Compound; Symmetry; Method; Calculated minimum vertical gap between the valence and conduction bands [eV]
V3MgO8; P2_1/c; r2SCAN+U; 1.61